First-principles data

We ran hybrid DFT (HSE06) on a (001) film of Y5Ir2 (about 7 Å thick, with Ru for the outermost Ir) and found that its density of states within about 0.2 eV of the Fermi level is 0.608 states/eV per atom.

When the (112̄0) surface plane of Nb2 Ta6 Ti1 (P3̄m1) (9.2 Å film) is calculated with DFT (PBEsol) (remark: doubtful), the density of states within about 0.2 eV of the Fermi level is 1.409 states/eV per atom.

We ran DFT (r2SCAN) on the (001) surface plane of Ge6 Mo1 Ti2 (C222) (20.1 Å film) and found that its density of states within about 0.2 eV of the Fermi level is 0.554 states/eV per atom.

When the (001) surface plane of Ba4 I4 Te1 (C2/m) (10.3 Å film) is calculated with BLYP, the density of states within about 0.2 eV of the Fermi level is 0.522 states/eV per atom.

When the (10-10) surface of Pt5Al (P-62m) (8.3 Å film) is calculated with WC, the density of states within about 0.2 eV of the Fermi level is 1.192 states/eV per atom.

When the (100) surface plane of Pd1 Sr2 (I4/mcm) (14.9 Å film) is calculated with vdW-DF-cx (remark: doubtful), the density of states within about 0.2 eV of the Fermi level is 0.469 states/eV per atom.

When the (110) surface plane of Cr1 Zn4 (I4/m) (8.4 Å film) is calculated with HSE12s, the density of states within about 0.2 eV of the Fermi level is 0.302 states/eV per atom and the largest spin moment on one atom is 3.955 μB.

When Mo1 Ta4 V1 (P4/mmm) is calculated with DFT (PBEsol), the density of states within about 0.2 eV of the Fermi level is 1.179 states/eV per atom, the shear modulus (Hill average) is 69.59 GPa, the Young's modulus (Hill average) is 188.7 GPa, the elastic constant C11 is 349.8 GPa, the elastic constant C12 is 146.1 GPa and the elastic constant C13 is 161.8 GPa.

When the (010) surface plane of Al3 Co1 Cu2 Hf2 Zr1 (Amm2) (11.1 Å film) is calculated with hybrid DFT (HSE06), the density of states within about 0.2 eV of the Fermi level is 0.472 states/eV per atom.

We ran DFT (PBEsol) on Ag2 Zr1 (I4/mmm) and found that its density of states within about 0.2 eV of the Fermi level is 0.542 states/eV per atom and its mean Fermi velocity is 2.420 10⁵ m/s.

When the (100) surface plane of Al2 B2 Fe2 Pd1 (Cmmm) (5.8 Å film) is calculated with hybrid DFT (HSE06), the density of states within about 0.2 eV of the Fermi level is 0.239 states/eV per atom, the spin polarisation near the Fermi level is -7.04 % and the largest spin moment on one atom is 2.613 μB.

When the (0001) surface plane of Au2 Sb1 (P6₃/mmc) (8.6 Å film) is calculated with rVV10, the density of states within about 0.2 eV of the Fermi level is 0.388 states/eV per atom.

We ran r2SCAN+rVV10 on TiNi2CuAl2 (Amm2) and found that its density of states within about 0.2 eV of the Fermi level is 0.664 states/eV per atom.

When the (110) surface plane of Ag1 Co1 La2 (P2₁/m) (10.3 Å film) is calculated with mBEEF, the density of states within about 0.2 eV of the Fermi level is 0.742 states/eV per atom.

When the (110) surface plane of Se4 Zr3 (C2/m) (10.4 Å film) is calculated with vdW-DF3-opt2, the density of states within about 0.2 eV of the Fermi level is 0.623 states/eV per atom.

We ran DFT (LDA) on the (001) surface plane of Ge4 Ni3 (C2/m) (14.0 Å film) and found that its density of states within about 0.2 eV of the Fermi level is 0.544 states/eV per atom.

We ran r2SCAN+SOC on the (100) surface plane of Ag2 La1 Sn2 (I4/mmm) (6.8 Å film) (remark: doubtful) and found that its density of states within about 0.2 eV of the Fermi level is 0.484 states/eV per atom.

When the (101̄1) surface plane of Ge6 Hf1 Ni6 (P6/mmm) (3.8 Å film) is calculated with DFT (r2SCAN), the density of states within about 0.2 eV of the Fermi level is 0.980 states/eV per atom.

When the (100) surface plane of H5 Ni1 Sr2 (I4mm) (5.2 Å film) is calculated with DFT (PBEsol), the density of states within about 0.2 eV of the Fermi level is 0.328 states/eV per atom.

When the (001) surface plane of La8 Pd1 Sn2 (C2/m) (12.9 Å film) is calculated with DFT (PBEsol), the density of states within about 0.2 eV of the Fermi level is 1.117 states/eV per atom.

We ran BLYP on the (110) surface plane of Ag1 Se5 Sn4 (I4/m) (13.0 Å film) and found that its density of states within about 0.2 eV of the Fermi level is 0.366 states/eV per atom.

When Cd2 Hg1 (I4/mmm) is calculated with TASK, the density of states within about 0.2 eV of the Fermi level is 0.257 states/eV per atom and the mean Fermi velocity is 13.68 10⁵ m/s.

We ran HSE12s on the (001) surface plane of Si1 Ta1 V1 (Pnma) (11.8 Å film) and found that its density of states within about 0.2 eV of the Fermi level is 0.473 states/eV per atom.

When the (110) surface plane of Fe1 Ge4 La2 (Amm2) (7.6 Å film) is calculated with DFT (PBEsol) (remark: doubtful), the density of states within about 0.2 eV of the Fermi level is 0.685 states/eV per atom, the spin polarisation near the Fermi level is -10.87 % and the largest spin moment on one atom is 1.994 μB.

When the (100) surface of Zr6MoAg (C2/m) (4.7 Å film) is calculated with BEEF-vdW, the density of states within about 0.2 eV of the Fermi level is 1.208 states/eV per atom.

We ran hybrid DFT (HSE06) on the (001) surface plane of Ca5 Pd2 (C2/c) (3.8 Å film) and found that its density of states within about 0.2 eV of the Fermi level is 0.439 states/eV per atom.

We ran DFT (r2SCAN) on the (001) surface plane of Mn1 Si2 (I4/mmm) (7.3 Å film) and found that its density of states within about 0.2 eV of the Fermi level is 0.360 states/eV per atom, its spin polarisation near the Fermi level is -38.67 % and its largest spin moment on one atom is 2.419 μB.

When Pd1 Ta5 (Cmmm) is calculated with DFT (r2SCAN), the density of states within about 0.2 eV of the Fermi level is 0.836 states/eV per atom.

We ran hybrid DFT (HSE06) on the (101̄0) surface plane of Al3 Ca3 Sn2 Zn1 (P6̄2m) (6.3 Å film) and found that its density of states within about 0.2 eV of the Fermi level is 0.465 states/eV per atom.

When the (010) surface plane of C2 N1 Te3 Y6 (C2/m) (11.3 Å film) is calculated with SOGGA, the density of states within about 0.2 eV of the Fermi level is 0.387 states/eV per atom.

We ran TM on a 2D form of Nb2 Pt1 S6 (C2/m) (2 layers) and found that its density of states within about 0.2 eV of the Fermi level is 0.143 states/eV per atom.

When the (100) surface of Ag4Al (I4/m) (9.5 Å film) is calculated with DFT (LDA) (remark: doubtful), the density of states within about 0.2 eV of the Fermi level is 0.313 states/eV per atom.